Simulation summary

HSEsol gives MgZnBe₂Te₄ (I4̄, tetragonal) an E_form of -0.62 eV/atom.
HSE06 predicts that Ba₄Pd₂HfO₈ (Immm, orthorhombic) has an E_form of -2.40 eV/atom.
r²SCAN gives Ti₂CO (P4/mmm, tetragonal) an E_form of -1.87 eV/atom.
r²SCAN+rVV10 gives CdBe₄Te₅ (I4̄, tetragonal) an E_form of -0.45 eV/atom.
r²SCAN+rVV10 predicts that Rb2Mg7Te8 (P-4m2) has an E_form of -1.05 eV/atom.
r²SCAN+rVV10 predicts that BaLa11Sb4Te8 (P4/mmm) has an E_form of -1.77 eV/atom.
r²SCAN+rVV10 gives KCa₄Hg₂TlC₁₆ (C2/m, monoclinic) an E_form of -0.15 eV/atom.
r²SCAN+rVV10 gives EuAg₁₂Cd₅Sn₅SiTe₁₂Se₁₂ (C2, monoclinic) an E_form of -0.34 eV/atom.